Calculated properties

At the DFT-PBE level, a (110) film of InN (about 11 Å thick, with Al for the outermost In) shows an electron affinity (EA) of 4.9 eV.
According to DFT-PBE, Ni2GeSi [P21/m] has a lattice parameter along the a axis of 5.291 Å, a b of 3.405 Å, a unit cell dimension c of 5.764 Å, a ρ of 6.976 g/cm3, a mean nearest-neighbor separation of 2.316 Å and a conventional unit cell angle β of 90.06 deg.
At the DFT-PBEsol level, the (1 0 1) facet of tetragonal AgAu [P4/mmm, No. 123] (slab thickness = 14.1 Å) shows a mean nearest-neighbor separation of 2.850 Å, a geometric slab thickness excluding atomic radii of 11.74 Å and a shortest nearest-neighbor distance of 2.839 Å.
According to revPBE+D3(BJ), the point defect O(i) (q = 0) in Au (gold) (supercell of 27 atoms) has an electronic DOS in a window of about ±0.4 eV centered on the Fermi energy of 0.261 states/eV per atom.
At the DFT-PBEsol level, the (11-20) facet of hexagonal ordered ScTa0.5Nb0.5N2 [P-6m2, No. 187] (slab thickness = 6.2 Å) (remark: doubtful: it includes the strain energy of another functional's geometry) shows a γ_surf of 3.2 J/m2.
According to DFT-PBEsol, a (110)-oriented slab of InSb (indium monoantimonide) (approx. thickness 9 Å, As instead of the outermost Sb) has a calculated E_g (direct) of 0.558 eV.
According to DFT-PBE, Ge substituting for P in AlP [Imm2] (under +0.8% of biaxial strain in the (110) plane, 1 in 16) has a lattice parameter along the a axis of 3.894 Å, a b of 3.924 Å, a unit cell dimension c of 5.550 Å, an average distance from the impurity site to the 4 nearest atoms of 2.460 Å and a lattice volume change on a per-atom basis of 0.504 %.
According to DFT-r2SCAN, In2GaP3 [Imm2] has a calculated max. energy gap near E_F of 1.272 eV and a calculated highest occupied to lowest unoccupied eigenvalue gap of 1.272 eV.
According to DFT-PBE, RbLuOS [R3m] has a V/N of 21 Å3/atom.
At the DFT-PBEsol level, a free-standing 2D crystal of Bi2InSbTe6 (remark: doubtful) shows a VBM depth below vacuum of 5.3 eV.
According to DFT-r2SCAN, rock salt europous oxide (remark: doubtful) has an electronic DOS in a window of about ±0.2 eV centered on the Fermi energy of 0.561 states/eV per atom and a spin polarization near the Fermi level of 82.21 %.
At the DFT-PBEsol level, the (11-20) facet of rhombohedral ordered Sn0.25Ge0.75 [R3m, No. 160] (4.2 Å film with H-terminated surfaces) shows an electron affinity (EA) of 3.3 eV.
According to PBE0@PBE, rhombohedral RbLaCl4 [R-3m, No. 166] (remark: doubtful) has a calculated E_g (direct) of 8.417 eV.
At the MACE-MPA-0 (machine-learned potential) level, tetragonal Y2O2Se (yttrium oxyselenide) [I4/mmm, No. 139] shows a V/N of 18 Å3/atom.
At the DFT (LDA) level, Na3Ta2NbO9 [P-3m1] shows a calculated band gap of 1.9 eV.
According to DFT-r2SCAN, the (0 1 0) facet of monoclinic InGa5P6 [Cm, No. 8] (slab thickness = 17.5 Å) has an electron affinity (EA) of 4.3 eV.
According to DFT-r2SCAN, the (11-20) facet of hexagonal Cs2TiPCl [P-6m2, No. 187] (slab thickness = 4.3 Å) has a VBM depth below vacuum of 2.9 eV.
According to DFT-PBE, the (10-10) facet of rhombohedral Li5Bi [R32, No. 155] (slab thickness = 6.1 Å) has a work function of 2.9 eV.
According to GLLB-SC, the (0 1 0) facet of orthorhombic ordered Si0.5Ge0.5 [Pmm2, No. 25] (13.9 Å film with H-terminated surfaces) has a calculated E_g (direct) of 1.552 eV.
According to MS2, monoclinic ordered TaPtS0.5Se3.5 [Pm, No. 6] has a calculated band gap of 0.0 eV.
At the DFT-r2SCAN level, the (1 1 0) facet of AlAs (aluminium arsenide) (slab thickness = 8.0 Å) shows an electron affinity (EA) of 4.1 eV. Experimentally, AlAs (F-43m) has an electron affinity of 3.5 eV (300 K).
According to DFT (LDA), Ga substituting for Si (next to 1 Si and 3 Sn) in Si2GeSn [P3m1] (1 in 18) (remark: doubtful) has a total magnetic moment per cell of 0.431 μB and a maximum local spin moment of 0.025 μB.
At the DFT-PBE level, a (010) film of TiSi (about 10 Å thick, with Hf for the outermost Ti) shows an electronic DOS in a window of about ±0.2 eV centered on the Fermi energy of 0.568 states/eV per atom.
According to MACE-MPA-0 (machine-learned potential), the (110) surface of TiTaAl2 [Pmmm] (6.9 Å film) has a γ_surf of 1.7 J/m2.
At the DFT-PBEsol level, tetragonal ordered TiTa0.5Nb0.5Co6 [I4/mmm, No. 139] shows a formation energy from the elements of -0.3 eV/atom.
At the r2SCAN+D4 level, the (0 1 0) facet of rhombohedral ordered Mg0.4Zn0.6Te [R3m, No. 160] (slab thickness = 4.4 Å) shows a VBM depth below vacuum of 5.9 eV.
According to DFT (LDA), a neutral Sb vacancy (site 3 of 3) in Ga2Al2AsSb3 [Pm] (32-atom cell, from the pure elements) has a formation energy of 2.6 eV.
At the DFT-PBE level, the (1 0 0) facet of α-molybdenum digermanide (slab thickness = 9.5 Å) (remark: doubtful: it includes the strain energy of another functional's geometry) shows a γ_surf of 1.7 J/m2.
At the RPBE level, the point defect V(W) (q = 0) in orthorhombic W2MoSi6 [C222, No. 21] (supercell of 36 atoms) shows a calculated highest occupied to lowest unoccupied eigenvalue gap of 0.000 eV.
At the WC level, the (11-20) facet of hexagonal TaP (tantalum monophosphide) [P-6m2, No. 187] (slab thickness = 11.5 Å) (remark: doubtful: it includes the strain energy of another functional's geometry) shows a γ_surf of 2.8 J/m2.
According to DFT-r2SCAN, cubic Cs2NbSbO6 [Fm-3m, No. 225] has a shear modulus (VRH average) of 121.0 GPa, a VRH-averaged elastic modulus E of 292.1 GPa, a Poisson's ratio (Voigt–Reuss–Hill average) of 0.207, a polycrystalline longitudinal sound velocity of 6.912 km/s, an aggregate shear-wave velocity V_S of 4.201 km/s and a Debye temperature Θ_D from the average sound velocity of 573.8 K.
According to RPBE, L12-ordered Au3Cu has a calculated band gap of 0.0 eV. In the lab, Au3Cu (Pm-3m) shows a band gap of 0 eV (ordered L1_2, metallic, no gap).